First-principles data

crystal & symmetry & system & theory & remark & result \\
\hline
Nb2SiC & P4/mmm & - & DFT (LDA) & - & mean density of states in a window of roughly ±0.2 eV centred on E$_{F}$ 0.530 states/eV per atom; mean carrier speed at the Fermi energy 5.612 10⁵ m/s \\
LaYTi$_{2}$O$_{6}$ & Pm, #6 & - & SCAN & - & mean density of states in a window of roughly ±0.2 eV centred on E$_{F}$ 0.172 states/eV per atom; near-E$_{F}$ spin polarization 99.99 %; largest on-site spin moment 0.810 μB \\
LuNiFeO$_{4}$ & R3m, #160 & (0001) biaxial strain, ε = -1% & DFT (PBE) & - & mean density of states in a window of roughly ±0.2 eV centred on E$_{F}$ 0.601 states/eV per atom; near-E$_{F}$ spin polarization -80.82 %; largest on-site spin moment 2.692 μB; energy difference ΔE with respect to the unstrained lattice 1.670 meV atom⁻¹; mean in-plane stress (negative in compression) -2.234 GPa \\
GeSi$_{4}$C$_{4}$Sn & Imm2, #44 & (001) in-plane biaxial strain of +2%, no out-of-plane cell relaxation & DFT (r2SCAN) & - & mean density of states in a window of roughly ±0.2 eV centred on E$_{F}$ 0.093 states/eV per atom \\
GaBC & P$\bar{6}$m2, #187 & - & DFT (PBE) & - & mean density of states in a window of roughly ±0.2 eV centred on E$_{F}$ 0.267 states/eV per atom; mean carrier speed at the Fermi energy 7.451 10⁵ m/s \\
FePt$_{3}$Si$_{4}$ & R3, #146 & - & TPSS & - & mean density of states in a window of roughly ±0.2 eV centred on E$_{F}$ 0.433 states/eV per atom \\
Zr$_{2}$CoCu & Pm, #6 & +1.5% uniaxial deformation along [001] & DFT (PBEsol) & - & mean density of states in a window of roughly ±0.2 eV centred on E$_{F}$ 0.888 states/eV per atom; mean carrier speed at the Fermi energy 2.251 10⁵ m/s \\
Ga$_{2}$CO & R$\bar{3}$m, #166 & - & DFT (PBEsol) & - & mean density of states in a window of roughly ±0.2 eV centred on E$_{F}$ 0.134 states/eV per atom \\
MoV4C5 & R-3m & at 8 GPa & DFT (LDA) & - & mean density of states in a window of roughly ±0.2 eV centred on E$_{F}$ 0.556 states/eV per atom \\
NbMoS$_{4}$ & P$\bar{6}$m2, #187 & - & DFT (LDA) & - & mean density of states in a window of roughly ±0.2 eV centred on E$_{F}$ 0.435 states/eV per atom \\
NbMoN$_{2}$I$_{2}$ & P$\bar{6}$m2, #187 & - & r2SCAN+rVV10 & - & mean density of states in a window of roughly ±0.2 eV centred on E$_{F}$ 0.642 states/eV per atom \\
LaGdV2O6 & P4/mmm & - & DFT (r2SCAN) & not the ground state; doubtful & mean density of states in a window of roughly ±0.2 eV centred on E$_{F}$ 0.641 states/eV per atom; near-E$_{F}$ spin polarization 33.80 % \\
Pt$_{2}$Ge & P6$_{3}$/mmc, #194 & - & PW91 & doubtful: the k-mesh, or the interpolation on it, may be too coarse & mean density of states in a window of roughly ±0.2 eV centred on E$_{F}$ 0.524 states/eV per atom \\
ordered Ga$_{0.5}$Al$_{0.5}$Ni & Fm$\bar{3}$m, #225 & - & DFT (PBEsol) & - & mean density of states in a window of roughly ±0.2 eV centred on E$_{F}$ 0.420 states/eV per atom; mean carrier speed at the Fermi energy 7.224 10⁵ m/s; shear modulus (VRH average) 61.45 GPa; Young's modulus (Voigt–Reuss–Hill average) 165.2 GPa; second-order elastic constant C$_{11}$ 206.9 GPa; second-order elastic constant C$_{12}$ 161.0 GPa \\
TaTiRu$_{2}$ & P4/mmm, #123 & (100) biaxial strain, ε = +1.5% & DFT (PBEsol) & - & mean density of states in a window of roughly ±0.2 eV centred on E$_{F}$ 0.807 states/eV per atom; energy difference ΔE with respect to the unstrained lattice 7.484 meV atom⁻¹; mean in-plane stress (negative in compression) 5.710 GPa \\
VSnSe$_{4}$ & P2/m, #10 & under uniaxial strain of +3.6% in the [001] direction, other dimensions fixed & PBE+D3(BJ) & - & mean density of states in a window of roughly ±0.2 eV centred on E$_{F}$ 0.586 states/eV per atom; near-E$_{F}$ spin polarization 39.94 %; largest on-site spin moment 0.874 μB; energy difference ΔE with respect to the unstrained lattice 10.03 meV atom⁻¹; uniaxial stress (+ tensile, − compressive) 3.831 GPa \\